First-principles data

DFT (r2SCAN) predicts that LiTi(CN2)2 [#166] has a density of 2.64 g/cm3, an energy relative to competing phases of 134 meV/atom and a crystal binding energy relative to isolated atoms of 5.68 eV atom⁻¹.
diffusion Monte Carlo on cohesion (with LDA's fixed nodes) predicts that aluminum orthoborate (AlBO3) [#14] has a cohesive energy E_coh from diffusion quantum Monte Carlo of 6.57 eV atom⁻¹.
hybrid DFT (HSE06) predicts that KAl23O34 [#8] has a density of 3.24 g/cm3 and an energy relative to competing phases of 56 meV/atom.
PBEsol+DMFT at 600 K with a fixed double counting, paramagnetic predicts that LiFe2Pd3Al6 [#12] has an energy gap from paramagnetic DMFT of 0.0 eV, a largest unscreened (instantaneous) local moment along one axis within DMFT of 1.91 μB and a largest persistent on-site moment along one axis in the paramagnetic DMFT solution of 1.27 μB.
DFT (r2SCAN) predicts that Zn2BeO3 [#136] has a volume per atom of 10 Å3/atom.
DFT (r2SCAN) predicts that TaFeAl2 [#1] has a net magnetic moment μ of 0.2 μB per atom.
DFT (r2SCAN) gives Ba4Zn5Ge29 [F-43m] a volume per atom of 25 Å3/atom.
DFT (r2SCAN) gives LaNdMn4GeSi3 [#38] a density of 5.95 g/cm3, an energy relative to competing phases of 6 meV/atom and a total DOS at the Fermi energy of 0.58 per eV per atom.
DFT (r2SCAN) gives MnZrGeN3 [#1] a highest magnetic moment on any atom of 3.88 μB, a μ0M of 0.00 T, an absolute DOS spin polarization at EF of 1 % and a magnetic energy difference ΔE = E_other − EFM (lowest-energy other order) of -222 meV per magnetic atom.
DFT (r2SCAN) predicts that Mn5Al2Si3 [#4] has a density of 5.40 g/cm3, an energy relative to competing phases of 72 meV/atom, a crystal binding energy relative to isolated atoms of 4.01 eV atom⁻¹ and a total DOS at the Fermi energy of 0.37 per eV per atom.
HSE06+D3 predicts that wurtzite boron nitride has a calculated band gap of 6.5 eV. Measurements on BN (hexagonal, P63/mmc) find a band gap of 6.4 eV (approximate).
DFT (r2SCAN) gives the (001) Nd(CO3)2 surface [#15] a surface energy σ of 0.4 J/m2.